Simulation summary

Sn2Pt3SSe9 (space group Cm); r²SCAN+D3(BJ); volume 23.0 Å³ per atom
InGaAsSb (space group Pmmn, orthorhombic); PBEsol (remark: doubtful); density of states within about 0.2 eV of the Fermi level 0.336 states/eV per atom
Ti8SiGeC4S2 (space group Imm2, orthorhombic), at 8 gigapascals; PET-MAD-S 1.6 (machine-learned potential); volume 12.2 Å³ per atom
Pd4Al3Ga3 (space group P2/c, monoclinic); PBEsol; theoretical band gap 0.00 eV
Ca3HgO (space group Pm-3m); optB86b-vdW; formation energy -1.54 eV per atom
Cu2SnS2Te (space group Imm2, orthorhombic); HSE06; theoretical band gap 0.82 eV
C22H24S2 (space group P-1, triclinic), at 1 gigapascals; GAM (remark: doubtful); mean electron effective mass 3.91 electron masses
Sn3Ge2C7 (space group P3m1, trigonal); PET-OMat-S (machine-learned potential); formation energy 0.98 eV per atom
CaZrO3 (space group P4/mbm, tetragonal); r²SCAN (remark: doubtful); hole mass (harmonic mean over directions) 0.785 m_e
BaSrGa2F10 (space group C2, monoclinic); HSE06; mean electron effective mass 0.56 electron masses
Ga3AlAsSb3 (space group R3m, rhombohedral); r²SCAN+D4; density of states within about 0.2 eV of the Fermi level 0.026 states/eV per atom
SrRhO3 (space group P63/mmc, hexagonal); HSE06; volume 13.0 Å³ per atom